Simulation summary

| Formula | Symmetry | Method | Bare Drude plasma energy [eV] | Minimum unscreened plasma energy over polarizations [eV] | Lowest bulk plasmon energy [eV] | Quasi-static Q_LSPR (−ε1/ε2) at 633 nm | Opaque-surface solar absorptance α_sol [%] | Visible transmittance T_vis at a film thickness of 10 nm [%] |
|---|---|---|---|---|---|---|---|---|
| CaPtY | #12 | r2SCAN meta-GGA | 3.00 | 2.56 | 11.24 | 0.34 | 44 | 40 |